Task: estimate the DFT (PBE) result for a freestanding sheet of MnNiP₂S₆ (+2% uniaxial strain along a shortest lattice vector, other dimensions held).
Answer: IP 5.4 eV

Q: What does DFT (r2SCAN) give for a freestanding sheet of Sn₂NBr?
A: The IP is 5.4 eV.

Q: What does HSE06@PBE give for a sheet of W2MoSe6?
A: The IP is 5.3 eV.

Q: What does DFT (PBE) give for a freestanding sheet of Bi₂As₂SeS₃Te₂ (on the lattice of Bi2Sb2SeS3Te2) (remark: doubtful)?
A: The IP is 5.9 eV.

Task: estimate the DFT (LDA) result for a freestanding sheet of PtTe₂.
Answer: IP 4.9 eV

Task: estimate the DFT (LDA) result for a sheet of BiSb3S6 (+1% uniaxial strain in its plane, at right angles to a shortest lattice vector) (remark: doubtful).
Answer: IP 5.3 eV

Task: estimate the HSE06@PBE result for a sheet of Ga3As3H2 (remark: doubtful).
Answer: IP 4.1 eV

Task: estimate the DFT (PBEsol) result for a sheet of VSe2 (+1% biaxial strain in its plane).
Answer: IP 5.6 eV

Task: estimate the DFT (PBE) result for a freestanding sheet of GaS.
Answer: IP 6.3 eV

Task: estimate the DFT (r2SCAN) result for a sheet of GeSb2Se4 (remark: doubtful).
Answer: IP 5.0 eV

Q: What does HSEsol give for a freestanding sheet of Bi₂Te₃?
A: The IP is 5.9 eV.

Q: What does DFT (LDA) give for a freestanding sheet of BSb (-1% biaxial strain in its plane)?
A: The IP is 4.7 eV.

Q: What does DFT (r2SCAN) give for a freestanding sheet of Ge₂SSe?
A: The IP is 4.5 eV.

Q: What does HSE06@PBE give for a sheet of InGa5Te5Se (+0.75% biaxial strain in its plane) (remark: doubtful)?
A: The IP is 5.6 eV.

Task: estimate the DFT (PBE) result for a freestanding sheet of InSe (+1% biaxial strain in its plane).
Answer: IP 5.9 eV

Task: estimate the PBE+SOC result for a freestanding sheet of InGaSSe (remark: doubtful).
Answer: IP 6.3 eV

Task: estimate the DFT (LDA) result for a freestanding sheet of Ge₂AsP (+4.5% biaxial strain in its plane) (remark: doubtful).
Answer: IP 5.5 eV

Q: What does DFT (PBE) give for a sheet of NiBr2 (-1% uniaxial strain in its plane, at right angles to a shortest lattice vector)?
A: The IP is 5.8 eV.

Q: What does DFT (PBE) give for a freestanding sheet of GeSc₂S₄ (remark: doubtful)?
A: The IP is 6.3 eV.

Q: What does DFT (r2SCAN) give for a sheet of InTe (on the lattice of InSe)?
A: The IP is 5.0 eV.

Task: estimate the DFT (PBEsol) result for a freestanding sheet of CdSeMoO₆.
Answer: IP 8.5 eV

Q: What does DFT (PBE) give for a freestanding sheet of Cd₂ZnCl₆?
A: The IP is 7.9 eV.

Task: estimate the hybrid DFT (HSE06) result for a sheet of WS2 (-2% biaxial strain in its plane).
Answer: IP 6.1 eV

Task: estimate the HSE03 result for a freestanding sheet of GaSbS₃ (remark: doubtful).
Answer: IP 5.5 eV

Q: What does HSEsol give for a freestanding sheet of ZrTiSe₄ (+1% biaxial strain in its plane)?
A: The IP is 5.6 eV.

Q: What does r2SCAN+rVV10 give for a freestanding sheet of Sn₄S₃Se (remark: doubtful)?
A: The IP is 4.5 eV.

Task: estimate the hybrid DFT (HSE06) result for a freestanding sheet of Zr₂Pt₂Te₃Se₅ (remark: doubtful: the step to a band edge, which was taken from another method's bands, may not hold here).
Answer: IP 5.0 eV

Q: What does WC give for a freestanding sheet of GeSb₂Se₂Te₂ (+1.5% uniaxial strain along a shortest lattice vector) (remark: doubtful)?
A: The IP is 5.8 eV.

Task: estimate the DFT (LDA) result for a sheet of Mo2S3Se (remark: doubtful).
Answer: IP 5.8 eV

Q: What does DFT (r2SCAN) give for a freestanding sheet of PbTaVS₆?
A: The IP is 6.2 eV.

Q: What does optB88-vdW give for a freestanding sheet of CdZnCl₄?
A: The IP is 8.2 eV.

Task: estimate the hybrid DFT (HSE06) result for a freestanding sheet of WMoSe₄ (+0.5% biaxial strain in its plane).
Answer: IP 5.6 eV